Computed values

When Rh–C$_{2}$H$_{4}$ bond cleavage in adsorbed Rh(C$_{2}$H$_{4}$), giving Rh* + C$_{2}$H$_{4}$*, on Rh(100) is calculated with rev-vdW-DF2 (remark: this method puts whole depositions too far uphill), the reaction energy for separately adsorbed reactants and products is 0.10 eV.